Simulation summary

| Crystal | System | Functional | Remark | ²⁹Si Fermi contact term [MHz] | Silicon-29 dipolar hyperfine coupling constant (A∥ − A_iso)/2 [MHz] |
|---|---|---|---|---|---|
| 4H-silicon carbide | Ga-C pair (Ga_Si–C_i), 4H polytype, charge 0, spin 1/2, on the quasi-cubic site of Si, about Cs symmetry, nucleus: Si with 4 C at 1.79 to 1.86 Å, 1.79 Å from the atom with the most spin, mean of 2 alike | PBEsol on HSE06 geometries | the isotropic part lacks core polarization | -80.8 | -10.2 |